Relaxed structures from a DFT study of Ca on Al's site next to Ge on Al's site in Al2O3 (R-3c)

They can include metastable forms and reference structures, such as a clean host or a free molecule. Learned potentials proposed many of the starting structures, and made any amorphous part.

A periodic cell (Al74CaGeO114), relaxed in r2SCAN:
190
Lattice="4.7594 10.9914 -4.332 7.1392 -9.6175 -4.332 -11.8986 -1.3739 -4.332" pbc="T T T"
O -0.734 -1.487 -11.902
O 1.65 0.115 -11.921
O -0.913 1.378 -11.926
Al -0.001 0.001 -11.082
Al 0.011 -2.745 -10.583
Al -2.381 1.375 -10.595
Al 2.379 1.374 -10.598
O 3.108 -2.863 -9.758
O -4.015 -1.259 -9.761
O 5.484 -1.26 -9.756
O -1.454 0.002 -9.756
O 3.298 0.001 -9.753
O -4.02 1.266 -9.75
O 0.731 1.265 -9.753
O -1.654 2.861 -9.758
O 3.109 2.856 -9.753
O -1.65 -5.376 -9.745
O -3.838 -4.106 -9.734
O 0.923 -4.123 -9.742
O -1.642 -2.855 -9.749
O 0.736 -1.255 -9.744
O 5.477 1.265 -9.744
O -3.835 4.117 -9.745
O 0.924 4.111 -9.744
O -1.653 5.383 -9.741
Al -4.771 -5.476 -8.89
Al 0 -5.498 -8.908
Al -2.376 -1.376 -8.908
Al 2.392 -1.384 -8.926
Al 7.138 -1.369 -8.908
Al -4.746 2.745 -8.898
Al -0.015 2.742 -8.926
Al 4.761 2.763 -8.926
Al -2.383 6.87 -8.908
Al -4.757 -8.226 -8.422
Al -2.376 -4.127 -8.423
Al 2.372 -4.122 -8.425
Al -4.747 -0.009 -8.417
Al -0.015 0.006 -8.436
Al 4.761 -0.016 -8.436
Al 9.52 0.006 -8.423
Al -2.377 4.128 -8.425
Al 2.392 4.131 -8.436
Al -4.777 8.237 -8.422
O -0.926 -9.619 -7.589
O -3.106 -8.357 -7.589
O -5.495 -6.76 -7.564
O -0.731 -6.768 -7.594
O -3.301 -5.491 -7.57
O 1.457 -5.498 -7.584
O -5.494 -4.244 -7.576
O -0.725 -4.24 -7.586
O 4.009 -4.222 -7.577
O -3.082 -2.645 -7.578
O 1.645 -2.63 -7.591
O 6.406 -2.625 -7.585
O -5.586 -1.44 -7.602
O -0.915 -1.37 -7.588
O 3.834 -1.393 -7.612
O 8.59 -1.347 -7.578
O -3.097 -0.114 -7.585
O 1.649 -0.098 -7.581
O 6.402 -0.107 -7.588
O -5.435 1.503 -7.574
O -0.745 1.497 -7.612
O 4.019 1.477 -7.581
O 8.793 1.492 -7.586
O 1.47 2.742 -7.581
O 6.213 2.739 -7.591
O -3.282 2.76 -7.577
O -5.485 4.011 -7.578
O -0.721 4.012 -7.591
O 4.048 4.017 -7.612
O 8.791 4.011 -7.584
O -7.857 5.608 -7.576
O -3.11 5.608 -7.584
O 1.65 5.598 -7.588
O -5.678 6.865 -7.564
O -0.931 6.869 -7.586
O -3.117 8.138 -7.594
O -7.533 -0.125 -7.544
Al -2.379 -6.87 -6.75
Al -2.381 9.616 -6.75
Al -7.143 -6.87 -6.74
Al 2.38 -6.867 -6.74
Al -4.727 -2.775 -6.741
Al -0.009 -2.754 -6.741
Al 4.763 -2.746 -6.744
Al 9.525 -2.706 -6.741
Al -7.078 1.401 -6.727
Al -2.38 1.369 -6.744
Ge 2.379 1.374 -6.651
Al 7.147 1.369 -6.741
Al -4.758 5.493 -6.74
Al -0.001 5.505 -6.741
Al 4.755 5.498 -6.744
Al 2.371 -9.609 -6.251
Al -4.763 -5.507 -6.251
Al 0.001 -5.496 -6.263
Al 4.74 -5.478 -6.254
Al -7.079 -1.365 -6.254
Al -2.379 -1.378 -6.257
Al 2.381 -1.419 -6.264
Al 7.141 -1.37 -6.257
Al -9.557 2.795 -6.254
Al -4.735 2.755 -6.254
Al -0.04 2.768 -6.264
Al 4.796 2.772 -6.264
Al 7.132 6.845 -6.254
Al -2.381 6.868 -6.263
Al 2.375 6.87 -6.257
O -8.796 -1.471 -5.464
O 3.162 0.059 -5.502
O -8.607 1.361 -5.464
O 0.849 1.353 -5.502
O 3.126 2.709 -5.502
O 3.108 -8.131 -5.41
O 0.924 -6.868 -5.426
O 5.672 -6.862 -5.417
O -1.652 -5.612 -5.424
O 3.103 -5.608 -5.412
O 7.846 -5.579 -5.361
O -8.793 -4.022 -5.417
O -4.032 -4.021 -5.417
O 0.726 -4.022 -5.418
O 5.48 -4.004 -5.41
O -6.211 -2.754 -5.413
O -1.463 -2.764 -5.429
O 3.296 -2.761 -5.413
O -4.018 -1.494 -5.402
O 0.719 -1.51 -5.435
O 5.492 -1.49 -5.424
O -6.375 0.116 -5.361
O -1.658 0.11 -5.424
O -3.828 1.377 -5.41
O 5.706 1.378 -5.435
O -6.4 2.64 -5.417
O -1.66 2.647 -5.413
O -4.029 4.238 -5.413
O 5.501 4.235 -5.413
O 0.712 4.253 -5.435
O -1.467 5.503 -5.418
O 3.303 5.501 -5.424
O 5.486 6.748 -5.41
O 0.717 6.77 -5.429
O 3.094 8.347 -5.402
O 0.912 9.623 -5.417
Al 4.761 -8.242 -4.576
Al -2.384 -4.125 -4.576
Al 2.369 -4.133 -4.566
Al -9.519 0 -4.585
Al -4.737 -0.001 -4.558
Al -0.02 -0.041 -4.576
Al 4.804 0.003 -4.576
Al -2.385 4.135 -4.566
Al 2.353 4.159 -4.576
Al 4.747 8.224 -4.558
Al 2.383 -6.876 -4.093
Al -0.015 -2.755 -4.085
Al -4.766 -2.75 -4.091
Al 4.752 -2.745 -4.091
Al -7.126 1.362 -4.09
Al -2.374 1.378 -4.091
Al 0 5.511 -4.085
Al 4.76 5.488 -4.091
Ca 2.379 1.374 -3.742
O -0.931 -4.131 -3.253
O -0.835 -1.313 -3.27
O 4.02 -1.253 -3.265
O -0.716 1.266 -3.265
O 3.834 4.108 -3.265
O 1.659 5.5 -3.27
O 1.651 -5.408 -3.245
O 3.836 -4.126 -3.246
O -3.13 -2.879 -3.246
O 1.639 -2.915 -3.242
O -5.485 -1.266 -3.238
O 1.278 -0.284 -3.212
O -3.309 0.009 -3.244
O -5.487 1.268 -3.232
O -3.112 2.862 -3.246
O 1.494 3.156 -3.212
O -0.965 4.159 -3.242
Al -2.42 -1.39 -2.409
Al 2.371 -1.441 -2.395
Al -0.055 2.788 -2.395
Al -0.023 -0.057 -1.922
O -1.66 -0.114 -1.081
O 0.744 1.483 -1.132
O 0.907 -1.408 -1.029
